CoFe (Cmmm) | DFT-PBEsol | electronic density of states near the Fermi level (within about 0.2 eV): 0.891 states/eV per atom | mean Fermi velocity ⟨vF⟩: 3.596 10⁵ m/s | spin polarization ratio near the Fermi energy: -60.90 % | largest local magnetic moment (spin contribution): 2.559 Bohr magnetons [experimental value: CoFe (Pm-3m): ordered moment 2.8 μB (for Fe, ordered alloy, approximate, neutron diffraction and magnetization)]
AlCu (P-6m2) | DFT-PBEsol | electronic density of states near the Fermi level (within about 0.2 eV): 0.236 states/eV per atom | mean Fermi velocity ⟨vF⟩: 8.507 10⁵ m/s
Ni₃PtGeSi₃ (Pm), P = 9 GPa | DFT-PBEsol | electronic density of states near the Fermi level (within about 0.2 eV): 0.282 states/eV per atom
AlAg₂Ir₂As (P4mm) | DFT-PBE (remark: doubtful) | electronic density of states near the Fermi level (within about 0.2 eV): 0.178 states/eV per atom